Calculated properties

Compound; System; Method; Remark; Br-Br distance at the transition state, a bond that the reaction breaks [Å]; Lower bound on the imaginary frequency of the transition state [cm⁻¹]
clean amorphous HfO₂ surface; etch step Br2(g) → Br (on 1 Hf and 1 O) + Br (on 1 Hf) (Br2 breaking its Br-Br bond), 1.19 nm² surface cell; r2SCAN+rVV10; one patch of a glass that a learned potential made; 3.21; 66